{"compound": "non-crystalline In–Ga–Zn oxide with [In]:[Ga]:[Zn] = 5:1:3", "system": "O atom (bonded to 2 In and 2 Zn; 3.05 Å from the defect) at an O vacancy holding two H (charge +2; as one H on metal and a hydroxyl; the missing O was bonded to 2 In and 2 Zn; nearest metals In at 1.9 Å, Zn at 2.1 Å, Zn at 2.2 Å, In at 2.6 Å and Zn at 3.7 Å)", "method": "r2SCAN meta-GGA", "remark": "not checked against measurements; a learned potential made the glass; without the cell's charged background, about 0.2 eV higher per unit of positive charge; with the core hole its sign may differ", "O 1s XPS binding energy shift (initial-state approximation) referenced to the mean of all O sites in the defect-free film [eV]": 0.41, "defect-induced initial-state shift in the O 1s binding energy of the same atom [eV]": -0.01}
{"compound": "a-Ga2O3", "system": "O atom (bonded to 3 Ga; 3.48 Å from the defect) at interstitial H (charge -1; as H on metal; nearest metals Ga at 1.5 Å, Ga at 2.2 Å, Ga at 2.7 Å, Ga at 2.8 Å and Ga at 2.9 Å)", "method": "r2SCAN meta-GGA", "remark": "not checked against measurements; a learned potential made the glass; usually not the lowest form at this charge; without the cell's charged background, about 0.2 eV higher per unit of positive charge; with the core hole its sign may differ", "O 1s XPS binding energy shift (initial-state approximation) referenced to the mean of all O sites in the defect-free film [eV]": -0.33, "defect-induced initial-state shift in the O 1s binding energy of the same atom [eV]": -0.31}
{"compound": "amorphous oxide of Ga and Zn in the atomic ratio 2:1", "system": "O atom (bonded to 1 Ga and 2 Zn; 3.15 Å from the defect) at interstitial H (charge -1; as H on metal; nearest metals Zn at 1.6 Å, Ga at 1.9 Å, Ga at 2.9 Å, Ga at 2.9 Å and Ga at 3.0 Å)", "method": "r2SCAN meta-GGA", "remark": "not checked against measurements; a learned potential made the glass; usually not the lowest form at this charge; without the cell's charged background, about 0.2 eV higher per unit of positive charge; with the core hole its sign may differ", "O 1s XPS binding energy shift (initial-state approximation) referenced to the mean of all O sites in the defect-free film [eV]": -0.91, "defect-induced initial-state shift in the O 1s binding energy of the same atom [eV]": -0.20}
{"compound": "non-crystalline In–Ga–Zn oxide with [In]:[Ga]:[Zn] = 1:2:1", "system": "O atom (neighbours Ga at 1.87 Å (which has 4 O), Ga at 1.92 Å (3 O), Zn at 2.02 Å (4 O), In at 2.31 Å (6 O); 3.04 Å from the defect) at interstitial H (charge -1; as H on metal; nearest metals Ga at 1.5 Å, Zn at 2.3 Å, Ga at 3.1 Å, Ga at 3.2 Å and Ga at 3.2 Å)", "method": "r2SCAN meta-GGA", "remark": "not checked against measurements; a learned potential made the glass; usually not the lowest form at this charge; without the cell's charged background, about 0.2 eV higher per unit of positive charge; with the core hole its sign may differ", "O 1s XPS binding energy shift (initial-state approximation) referenced to the mean of all O sites in the defect-free film [eV]": 0.79, "defect-induced initial-state shift in the O 1s binding energy of the same atom [eV]": 0.70}
{"compound": "amorphous oxide of In and Ga in the atomic ratio 1:2", "system": "O atom (bonded to 1 In and 2 Ga; 3.08 Å from the defect) at interstitial H (charge -1; as H on metal; nearest metals Ga at 1.5 Å, Ga at 2.5 Å, Ga at 3.0 Å, Ga at 3.1 Å and Ga at 3.3 Å)", "method": "r2SCAN meta-GGA", "remark": "not checked against measurements; a learned potential made the glass; usually not the lowest form at this charge; without the cell's charged background, about 0.2 eV higher per unit of positive charge; with the core hole its sign may differ", "O 1s XPS binding energy shift (initial-state approximation) referenced to the mean of all O sites in the defect-free film [eV]": -0.11, "defect-induced initial-state shift in the O 1s binding energy of the same atom [eV]": -0.12}
{"compound": "amorphous oxide of In and Zn in the atomic ratio 5:1", "system": "O atom (neighbours Zn at 1.97 Å (which has 4 O), In at 2.10 Å (5 O), Zn at 2.10 Å (4 O), In at 2.33 Å (6 O); 1.61 Å from the defect) at an O vacancy (charge +2; the missing O was bonded to 1 In and 2 Zn; nearest metals Zn at 2.0 Å, Zn at 2.1 Å, In at 2.3 Å, Zn at 3.2 Å and In at 3.6 Å)", "method": "r2SCAN meta-GGA", "remark": "not checked against measurements; a learned potential made the glass; without the cell's charged background, about 0.2 eV higher per unit of positive charge; with the core hole its sign may differ", "O 1s XPS binding energy shift (initial-state approximation) referenced to the mean of all O sites in the defect-free film [eV]": 0.46, "defect-induced initial-state shift in the O 1s binding energy of the same atom [eV]": 0.83}
{"compound": "non-crystalline In–Ga–Zn oxide with [In]:[Ga]:[Zn] = 4:1:1", "system": "O atom (bonded to 3 In and 1 Ga; 2.57 Å from the defect) at interstitial H (charge -1; as H on metal; nearest metals Ga at 1.6 Å, In at 2.8 Å, In at 3.1 Å, In at 3.3 Å and Ga at 3.3 Å)", "method": "r2SCAN meta-GGA", "remark": "not checked against measurements; a learned potential made the glass; usually not the lowest form at this charge; without the cell's charged background, about 0.2 eV higher per unit of positive charge; with the core hole its sign may differ", "O 1s XPS binding energy shift (initial-state approximation) referenced to the mean of all O sites in the defect-free film [eV]": -0.35, "defect-induced initial-state shift in the O 1s binding energy of the same atom [eV]": -0.60}
{"compound": "non-crystalline In–Ga–Zn oxide with [In]:[Ga]:[Zn] = 1:1:2", "system": "O atom (bonded to 2 In, 1 Ga and 1 Zn; 3.30 Å from the defect) at an O vacancy holding one H (charge +1; as H on metal; the missing O was bonded to 1 In and 2 Zn; nearest metals Zn at 1.9 Å, Zn at 1.9 Å, In at 2.8 Å, Ga at 3.2 Å and Ga at 3.4 Å)", "method": "r2SCAN meta-GGA", "remark": "not checked against measurements; a learned potential made the glass; without the cell's charged background, about 0.2 eV higher per unit of positive charge; with the core hole its sign may differ", "O 1s XPS binding energy shift (initial-state approximation) referenced to the mean of all O sites in the defect-free film [eV]": 0.99, "defect-induced initial-state shift in the O 1s binding energy of the same atom [eV]": 0.10}
{"compound": "amorphous In-Zn oxide (In:Zn = 1:5)", "system": "O atom (bonded to 4 Zn; 3.76 Å from the defect) at an O vacancy holding two H (charge +2; as one H on metal and a hydroxyl; the missing O was bonded to 4 Zn; nearest metals Zn at 1.9 Å, Zn at 2.0 Å, Zn at 2.2 Å, Zn at 2.4 Å and Zn at 2.7 Å)", "method": "r2SCAN meta-GGA", "remark": "not checked against measurements; a learned potential made the glass; without the cell's charged background, about 0.2 eV higher per unit of positive charge; with the core hole its sign may differ", "O 1s XPS binding energy shift (initial-state approximation) referenced to the mean of all O sites in the defect-free film [eV]": 0.20, "defect-induced initial-state shift in the O 1s binding energy of the same atom [eV]": 0.24}
{"compound": "amorphous In-Ga-Zn oxide (In:Ga:Zn = 2:1:2)", "system": "O atom (bonded to 2 In, 1 Ga and 1 Zn; 3.18 Å from the defect) at an O vacancy (charge 0; the missing O was bonded to 2 In and 1 Zn; nearest metals In at 1.7 Å, In at 1.9 Å, Zn at 2.0 Å, Zn at 2.9 Å and Ga at 3.6 Å)", "method": "r2SCAN meta-GGA", "remark": "not checked against measurements; a learned potential made the glass; with the core hole its sign may differ", "O 1s XPS binding energy shift (initial-state approximation) referenced to the mean of all O sites in the defect-free film [eV]": -0.37, "defect-induced initial-state shift in the O 1s binding energy of the same atom [eV]": 0.10}
{"compound": "melt-quenched amorphous InGaZnO4 (quench rate 270 K/ps)", "system": "O atom (bonded to 3 In and 1 Zn; 3.41 Å from the defect) at interstitial H (charge +1; as a hydroxyl; nearest metals Zn at 2.3 Å, Zn at 2.6 Å, In at 2.7 Å, Ga at 2.7 Å and Zn at 2.7 Å)", "method": "r2SCAN meta-GGA", "remark": "not checked against measurements; a learned potential made the glass; without the cell's charged background, about 0.2 eV higher per unit of positive charge; with the core hole its sign may differ", "O 1s XPS binding energy shift (initial-state approximation) referenced to the mean of all O sites in the defect-free film [eV]": 0.39, "defect-induced initial-state shift in the O 1s binding energy of the same atom [eV]": 0.20}
{"compound": "non-crystalline In–Ga–Zn oxide with [In]:[Ga]:[Zn] = 3:2:1", "system": "O atom (neighbours In at 2.06 Å (which has 5 O), In at 2.07 Å (5 O), In at 2.08 Å (6 O); 2.41 Å from the defect) at an O vacancy (charge +2; the missing O was bonded to 4 In; nearest metals In at 2.4 Å, In at 2.4 Å, In at 2.6 Å, In at 2.7 Å and Ga at 3.3 Å)", "method": "r2SCAN meta-GGA", "remark": "not checked against measurements; a learned potential made the glass; includes a lasting rearrangement of the glass; without the cell's charged background, about 0.2 eV higher per unit of positive charge; with the core hole its sign may differ", "O 1s XPS binding energy shift (initial-state approximation) referenced to the mean of all O sites in the defect-free film [eV]": -0.13, "defect-induced initial-state shift in the O 1s binding energy of the same atom [eV]": -0.24}